Calculations on AlSb (F-43m) with Cd on 3.12% of the Al sites (5.4×10²⁰ cm⁻³) (periodic array of neutral dopants, at the undoped r2SCAN+rVV10 lattice, no spin-orbit coupling) with HSE06 on r2SCAN geometries (remark: not checked against measurements) yield a doped-to-undoped band velocity ratio at the Fermi surface, corrected for supercell band folding of 0.99, a Bloch character of the unfolded band at the Fermi energy of 83 %, a site-projected band weight on Cd (Fermi surface) of 3.0 % and a fraction of the band on the replaced host atom prior to doping, at the Fermi surface of 0.4 %.

With LAK on r2SCAN geometries, we obtain for GaAlAs2 (P-4m2) containing 1.4×10²¹ Si atoms/cm³ in place of 12.5% of the Al atoms (atomically ordered alloy, neutral dopants on a regular lattice, r2SCAN cell of the dopant-free crystal, SOC off) (remark: not checked against measurements) a doped-to-undoped band velocity ratio at the Fermi surface, corrected for supercell band folding of 0.98, a Bloch character of the unfolded band at the Fermi energy of 87 %, a site-projected band weight on Si (Fermi surface) of 6.3 % and a fraction of the band on the replaced host atom prior to doping, at the Fermi surface of 1.4 %.

Calculations on InGaZnO4 (R3m) with Ce on 11.1% of the Zn sites (1.4×10²¹ cm⁻³) (crystal with Ga and Zn in separate layers, periodic array of neutral dopants, at the undoped r2SCAN lattice, no spin-orbit coupling) with TASK on r2SCAN geometries (remark: not checked against measurements) yield a doped-to-undoped band velocity ratio at the Fermi surface, corrected for supercell band folding of 0.97, a Bloch character of the unfolded band at the Fermi energy of 90 %, a site-projected band weight on Ce (Fermi surface) of 5.2 % and a fraction of the band on the replaced host atom prior to doping, at the Fermi surface of 0.8 %.

With HSE06 on r2SCAN geometries, we obtain for AlP (F-43m) with C on 6.25% of the P sites (1.5×10²¹ cm⁻³) (periodic array of neutral dopants, at the undoped r2SCAN lattice, no spin-orbit coupling) (remark: not checked against measurements) a doped-to-undoped band velocity ratio at the Fermi surface, corrected for supercell band folding of 0.99, a Bloch character of the unfolded band at the Fermi energy of 95 %, a site-projected band weight on C (Fermi surface) of 2.8 % and a fraction of the band on the replaced host atom prior to doping, at the Fermi surface of 5.2 %.

Calculations on 4H-SiC (P63mc) with Cd on 1.56% of the C sites (7.6×10²⁰ cm⁻³) (periodic array of neutral dopants, site beside 4 Si (hexagonal), at the undoped r2SCAN lattice, site symmetry 3m, no spin-orbit coupling) with TASK on r2SCAN geometries (remark: not checked against measurements) yield a band velocity relative to the undoped band's, corrected for the dopant array's band folding, valence band, at the level one hole per dopant would reach of 0.92, a Bloch spectral weight retained by the unfolded valence band at the level corresponding to one hole per dopant of 85 %, a Cd site projection of the valence band at the Fermi level of one hole per dopant of 0.3 % and an undoped valence-band weight on the to-be-substituted atom at EF for a hole density equal to the dopant density of 1.2 %.

Calculations on InGaZnO4 (R3m) doped with tungsten to 4.9×10²⁰ atoms/cm³ (4% of the indium sites) (Ga and Zn separated into different layers, periodic neutral dopants, undoped r2SCAN lattice parameters, site sym. 3m, w/o SOC) with TASK on r2SCAN geometries (remark: not checked against measurements; dopant states pin the Fermi level, so the carrier count is an estimate) yield a band velocity relative to the undoped band's (corrected for the array's band folding, conduction band, at the level that 0.5 electrons per dopant would reach) of 0.97, a spectral weight kept by the unfolded band (conduction band, at the level that 0.5 electrons per dopant would reach) of 94 %, a share of the band on W (conduction band, at the level that 0.5 electrons per dopant would reach) of 4.2 % and a share of the band on the replaced atom before doping (conduction band, at the level that 0.5 electrons per dopant would reach) of 1.1 %.

With HSE06 on r2SCAN geometries, we obtain for α-Ga2O3:Cl (R-3c) with Cl_O on 2.08% of O sites, 1.3×10²¹ cm⁻³ (neutral dopants arranged periodically, fixed undoped r2SCAN cell, without spin-orbit interaction) (remark: not checked against measurements) a doped-to-undoped band velocity ratio at the Fermi surface, corrected for supercell band folding of 1.02, a Bloch character of the unfolded band at the Fermi energy of 98 %, a site-projected band weight on Cl (Fermi surface) of 1.0 % and a fraction of the band on the replaced host atom prior to doping, at the Fermi surface of 1.0 %.

Calculations on anatase TiO2 (I41/amd) with Ge at 1.56% of the Ti positions and a dopant density of 4.6 × 10²⁰ /cm³ (neutral dopants arranged periodically, fixed undoped r2SCAN cell, without spin-orbit interaction) with LAK on r2SCAN geometries (remark: not checked against measurements) yield a conduction band velocity renormalization v/v_undoped at the nominal Fermi level for one electron per dopant (corrected for Brillouin-zone folding) of 0.98, a fraction of spectral weight remaining in the unfolded conduction band at the one-electron-per-dopant filling level of 97 %, a Ge-derived fraction of the conduction band (CB) at the nominal Fermi level for one electron per impurity of 0.0 % and a pre-doping CB weight on the replaced atom at EF for 1 e⁻ per dopant of 1.5 %.

Calculations on F-43m BAs containing 5.7×10²⁰ cm⁻³ of S_As defects (1.56% of As sites) (neutral dopants arranged periodically, fixed undoped r2SCAN cell, without spin-orbit interaction) with HSE06 on r2SCAN geometries (remark: not checked against measurements) yield a doped-to-undoped band velocity ratio at the Fermi surface, corrected for supercell band folding of 0.96, a Bloch character of the unfolded band at the Fermi energy of 85 %, a site-projected band weight on S (Fermi surface) of 5.3 % and a fraction of the band on the replaced host atom prior to doping, at the Fermi surface of 0.9 %.

Calculations on InAlP2 (P-4m2) containing 1.4×10²¹ Be atoms/cm³ in place of 12.5% of the In atoms (atomically ordered alloy, neutral dopants on a regular lattice, r2SCAN cell of the dopant-free crystal, SOC off) with HSE06 on r2SCAN geometries (remark: not checked against measurements) yield a doped-to-undoped band velocity ratio at the Fermi surface, corrected for supercell band folding of 1.02, a Bloch character of the unfolded band at the Fermi energy of 96 %, a site-projected band weight on Be (Fermi surface) of 1.4 % and a fraction of the band on the replaced host atom prior to doping, at the Fermi surface of 2.2 %.

Calculations on 2H-stacked MoTe2 (P63/mmc) in which germanium substitutes for 2.08% of the tellurium atoms (impurity density 5.4×10²⁰ cm⁻³) (bulk layered structure, periodically repeated neutral impurities, r2SCAN+rVV10 lattice of the pure host, spin-orbit coupling not included) with LAK on r2SCAN+rVV10 geometries (remark: not checked against measurements) yield a band velocity relative to the undoped band's, corrected for the dopant array's band folding, valence band, at the level one hole per dopant would reach of 0.66, a Bloch spectral weight retained by the unfolded valence band at the level corresponding to one hole per dopant of 65 %, a Ge site projection of the valence band at the Fermi level of one hole per dopant of 0.7 % and an undoped valence-band weight on the to-be-substituted atom at EF for a hole density equal to the dopant density of 0.6 %.

Calculations on cubic SrTiO3 (Pm-3m) with Sn/(Sn+Ti) = 3.7% (6.2×10²⁰ cm⁻³) (neutral dopants arranged periodically, fixed undoped r2SCAN cell, without spin-orbit interaction) with LAK on r2SCAN geometries (remark: not checked against measurements; forms that distort the whole host were lower) yield a conduction band velocity renormalization v/v_undoped at the nominal Fermi level for one electron per dopant (corrected for Brillouin-zone folding) of 1.01, a fraction of spectral weight remaining in the unfolded conduction band at the one-electron-per-dopant filling level of 75 %, a Sn-derived fraction of the conduction band (CB) at the nominal Fermi level for one electron per impurity of 0.0 % and a pre-doping CB weight on the replaced atom at EF for 1 e⁻ per dopant of 3.6 %.

Calculations on F-43m GaSb containing 2.7×10²⁰ cm⁻³ of Mg_Ga defects (1.56% of Ga sites) (periodically arranged neutral impurities, cell dimensions from r2SCAN+rVV10 for the undoped crystal, no spin-orbit interaction) with LAK on r2SCAN geometries (remark: not checked against measurements) yield a doped-to-undoped band velocity ratio at the Fermi surface, corrected for supercell band folding of 0.97, a Bloch character of the unfolded band at the Fermi energy of 96 %, a site-projected band weight on Mg (Fermi surface) of 0.3 % and a fraction of the band on the replaced host atom prior to doping, at the Fermi surface of 0.4 %.

With HSE06 on r2SCAN geometries, we obtain for heavily doped Si (Fd-3m) with Ti substituting for 0.781% of the host atoms (3.9×10²⁰ cm⁻³) (neutral dopants arranged periodically, fixed undoped r2SCAN cell, without spin-orbit interaction) (remark: not checked against measurements) a conduction band velocity renormalization v/v_undoped at the nominal Fermi level for one electron per dopant (corrected for Brillouin-zone folding) of 0.95, a fraction of spectral weight remaining in the unfolded conduction band at the one-electron-per-dopant filling level of 78 %, a Ti-derived fraction of the conduction band (CB) at the nominal Fermi level for one electron per impurity of 22 % and a pre-doping CB weight on the replaced atom at EF for 1 e⁻ per dopant of 0.8 %.

Calculations on F-43m AlAs containing 3.4×10²⁰ cm⁻³ of Sn_Al defects (1.56% of Al sites) (neutral dopants arranged periodically, fixed undoped r2SCAN cell, without spin-orbit interaction) with TASK on r2SCAN geometries (remark: not checked against measurements; dopant states pin the Fermi level, so the carrier count is an estimate) yield a band velocity relative to the undoped band's (corrected for the array's band folding, conduction band, at the level that 0.5 electrons per dopant would reach) of 0.96, a spectral weight kept by the unfolded band (conduction band, at the level that 0.5 electrons per dopant would reach) of 87 %, a share of the band on Sn (conduction band, at the level that 0.5 electrons per dopant would reach) of 8.7 % and a share of the band on the replaced atom before doping (conduction band, at the level that 0.5 electrons per dopant would reach) of 0.8 %.

Calculations on F-43m InAs containing 5.6×10²⁰ cm⁻³ of Mn_In defects (3.12% of In sites) (periodically arranged neutral impurities, cell dimensions from r2SCAN+rVV10 for the undoped crystal, no spin-orbit interaction) with TASK on r2SCAN geometries (remark: not checked against measurements) yield a doped-to-undoped band velocity ratio at the Fermi surface, corrected for supercell band folding of 0.96, a Bloch character of the unfolded band at the Fermi energy of 87 %, a site-projected band weight on Mn (Fermi surface) of 5.8 % and a fraction of the band on the replaced host atom prior to doping, at the Fermi surface of 0.8 %.

Calculations on cubic SrTiO3 (Pm-3m) with Sb at 6.25% of the Ti positions and a dopant density of 1.0 × 10²¹ /cm³ (neutral dopants arranged periodically, fixed undoped r2SCAN cell, without spin-orbit interaction) with LAK on r2SCAN geometries (remark: not checked against measurements; forms that distort the whole host were lower) yield a doped-to-undoped band velocity ratio at the Fermi surface, corrected for supercell band folding of 0.95, a Bloch character of the unfolded band at the Fermi energy of 88 %, a site-projected band weight on Sb (Fermi surface) of 0.2 % and a fraction of the band on the replaced host atom prior to doping, at the Fermi surface of 6.1 %.

With r2SCAN meta-GGA, we obtain for R3m InGaZnO4 with 6.25% of the O atoms replaced by Br (3.1×10²¹ cm⁻³) (Ga and Zn each in their own layers, supercell of neutral dopants, 3m dopant site with 1 Ga and 3 Zn nearest neighbors, lattice constants from undoped r2SCAN, SOC not included) (remark: not checked against measurements; the structure may be peculiar to so small a cell; the mass is rough, as the band is strongly mixed) a doped-to-undoped band velocity ratio at the Fermi surface, corrected for supercell band folding of 0.94.

Calculations on F-43m InSb containing 9.0×10²⁰ cm⁻³ of Ge_Sb defects (6.25% of Sb sites) (periodically arranged neutral impurities, cell dimensions from r2SCAN+rVV10 for the undoped crystal, no spin-orbit interaction) with LAK on r2SCAN geometries (remark: not checked against measurements) yield a doped-to-undoped band velocity ratio at the Fermi surface, corrected for supercell band folding of 1.01, a Bloch character of the unfolded band at the Fermi energy of 94 %, a site-projected band weight on Ge (Fermi surface) of 5.8 % and a fraction of the band on the replaced host atom prior to doping, at the Fermi surface of 4.8 %.

Calculations on Ga-doped Si3Ge (P-4m2, 1.56% of Ge sites substituted, 1.9×10²⁰ cm⁻³) (atomically ordered alloy, neutral dopants on a regular lattice, r2SCAN cell of the dopant-free crystal, SOC off) with TASK on r2SCAN geometries (remark: not checked against measurements) yield a doped-to-undoped band velocity ratio at the Fermi surface, corrected for supercell band folding of 0.99, a Bloch character of the unfolded band at the Fermi energy of 85 %, a site-projected band weight on Ga (Fermi surface) of 2.6 % and a fraction of the band on the replaced host atom prior to doping, at the Fermi surface of 0.6 %.

Calculations on rutile GeO2 (P42/mnm) with Mo on 4.17% of the Ge sites (1.5×10²¹ cm⁻³) (periodic array of neutral dopants, at the undoped r2SCAN lattice, no spin-orbit coupling) with HSE06 on r2SCAN geometries (remark: not checked against measurements) yield a conduction band velocity renormalization v/v_undoped at the nominal Fermi level for one electron per dopant (corrected for Brillouin-zone folding) of 0.92, a fraction of spectral weight remaining in the unfolded conduction band at the one-electron-per-dopant filling level of 90 %, a Mo-derived fraction of the conduction band (CB) at the nominal Fermi level for one electron per impurity of 3.4 % and a pre-doping CB weight on the replaced atom at EF for 1 e⁻ per dopant of 2.4 %.

Calculations on InAlP2 (P-4m2) with Mg on 12.5% of the Al sites (1.4×10²¹ cm⁻³) (ordered alloy, periodic array of neutral dopants, at the undoped r2SCAN lattice, no spin-orbit coupling) with TASK on r2SCAN geometries (remark: not checked against measurements) yield a doped-to-undoped band velocity ratio at the Fermi surface, corrected for supercell band folding of 0.95, a Bloch character of the unfolded band at the Fermi energy of 81 %, a site-projected band weight on Mg (Fermi surface) of 0.8 % and a fraction of the band on the replaced host atom prior to doping, at the Fermi surface of 0.7 %.

With LAK on r2SCAN+rVV10 geometries, we obtain for 2H-stacked MoTe2 (P63/mmc) in which phosphorus substitutes for 1% of the tellurium atoms (impurity density 2.6×10²⁰ cm⁻³) (bulk layered structure, periodically repeated neutral impurities, r2SCAN+rVV10 lattice of the pure host, spin-orbit coupling not included) (remark: not checked against measurements) a band velocity relative to the undoped band's, corrected for the dopant array's band folding, valence band, at the level one hole per dopant would reach of 0.87, a Bloch spectral weight retained by the unfolded valence band at the level corresponding to one hole per dopant of 67 %, a P site projection of the valence band at the Fermi level of one hole per dopant of 3.5 % and an undoped valence-band weight on the to-be-substituted atom at EF for a hole density equal to the dopant density of 0.3 %.

Calculations on SnO2 (P42/mnm) doped on the O site at an atomic ratio I/(I+O) of 2.08% (1.1×10²¹ cm⁻³) (neutral dopants repeated periodically, r2SCAN lattice constants of the undoped host, site symmetry m (Cs), SOC neglected) with HSE06 on r2SCAN geometries (remark: not checked against measurements; another form is close in energy, and other methods may prefer it) yield a doped-to-undoped band velocity ratio at the Fermi surface, corrected for supercell band folding of 1.02, a Bloch character of the unfolded band at the Fermi energy of 91 %, a site-projected band weight on I (Fermi surface) of 2.5 % and a fraction of the band on the replaced host atom prior to doping, at the Fermi surface of 0.9 %.